Task: estimate the MS0 result for monoclinic Ba$_{3}$IrO$_{6}$ (C2/m).
Answer: net magnetic moment μ 0.30 Bohr magnetons per atom

Q: What does r²SCAN give for a (10-10) thin film of Mg$_{2}$Eu (thickness ~11 Å, Sr replacing the outermost Eu atoms)?
A: The net magnetic moment μ is 1.32 Bohr magnetons per atom.

Task: estimate the HSE result for the (100) face of tetragonal HfNi$_{8}$ (I4/mmm) (7.6 Å slab).
Answer: net magnetic moment μ 0.57 Bohr magnetons per atom

Task: estimate the BEEF-vdW result for hexagonal MgGdAg (P-62m) (remark: not the ground state).
Answer: net magnetic moment μ 2.47 Bohr magnetons per atom

Task: estimate the r2SCAN+rVV10 result for the (11-20) face of trigonal CsScMnBr$_{6}$ (P312) (3.4 Å slab).
Answer: net magnetic moment μ 0.56 Bohr magnetons per atom

Q: What does r²SCAN give for the (110) face of tetragonal Fe$_{2}$Pd$_{3}$Au (P4/mmm) (5.8 Å slab)?
A: The net magnetic moment μ is 1.28 Bohr magnetons per atom.

Q: What does HSE03 give for the (0001) surface of NaMnCl3 (R-3) (12.3 Å film)?
A: The net magnetic moment μ is 1.00 Bohr magnetons per atom.

Q: What does GGA-PBEsol give for the (110) face of Heusler MnCu$_{2}$In (4.3 Å slab)?
A: The net magnetic moment μ is 1.02 Bohr magnetons per atom.

Task: estimate the GGA-PBEsol result for the (110) surface of BaSrCrO4 (P21/m) (8.0 Å film).
Answer: net magnetic moment μ 0.29 Bohr magnetons per atom

Q: What does r²SCAN give for the (100) face of monoclinic Pd$_{7}$Ni$_{5}$ (C2/m) (10.9 Å slab)?
A: The net magnetic moment μ is 0.57 Bohr magnetons per atom.

Task: estimate the r²SCAN result for tetragonal Fe$_{6}$Co$_{2}$N (I4/mmm).
Answer: net magnetic moment μ 2.24 Bohr magnetons per atom

Q: What does r²SCAN give for the (11-20) face of hexagonal CsCoF$_{3}$ (P6$_{3}$/mmc) (6.2 Å slab)?
A: The net magnetic moment μ is 0.60 Bohr magnetons per atom.

Task: estimate the HSE result for tetragonal RhNi$_{4}$Cu$_{4}$ (I4/mmm) (remark: doubtful: the run may have ended in a false, metastable or unconverged electronic or spin state).
Answer: net magnetic moment μ 0.38 Bohr magnetons per atom

Q: What does r²SCAN give for V3SeS3 (Cm) (remark: doubtful: the cells may be in different spin or electronic states, so their differences needn't come from the stated change)?
A: The net magnetic moment μ is 1.00 Bohr magnetons per atom.

Q: What does LDA give for the (110) surface of FeNiZn2 (P4/mmm) (3.7 Å film)?
A: The net magnetic moment μ is 0.59 Bohr magnetons per atom.

Task: estimate the LAK result for Ta2MnOs (P4/mmm).
Answer: net magnetic moment μ 0.00 Bohr magnetons per atom

Task: estimate the GGA-PBEsol result for MnGaAl (Amm2).
Answer: net magnetic moment μ 0.41 Bohr magnetons per atom

Q: What does HSE give for the (100) face of tetragonal MoCo$_{3}$Ni$_{4}$ (I4/mmm) (5.2 Å slab)?
A: The net magnetic moment μ is 1.20 Bohr magnetons per atom.

Q: What does r²SCAN give for monoclinic Ni$_{7}$Cu$_{3}$ (C2/m)?
A: The net magnetic moment μ is 0.41 Bohr magnetons per atom.
When Cu0.3Ni0.7 (alloy) is measured, the saturation moment per atom is 0.17 μB (150 K, 23.4 nm thick film, at 4.5 kOe, polarized neutron reflectometry).

Task: estimate the GGA-PBEsol result for Fe3Pd5 (Cmmm).
Answer: net magnetic moment μ 1.34 Bohr magnetons per atom

Task: estimate the LDA result for the (111) face of cubic K$_{2}$VBr$_{6}$ (Fm-3m) (17.6 Å slab).
Answer: net magnetic moment μ 0.11 Bohr magnetons per atom

Task: estimate the BEEF-vdW result for HfTaMn2 (P4/mmm).
Answer: net magnetic moment μ 0.11 Bohr magnetons per atom

Q: What does HISS give for the (001) surface of LiVSi2O6 (C2/c) (9.9 Å film)?
A: The net magnetic moment μ is 0.20 Bohr magnetons per atom.

Task: estimate the LDA result for a (0001) film of Fe (about 8 Å thick, with Ag for the outermost Fe).
Answer: net magnetic moment μ 0.25 Bohr magnetons per atom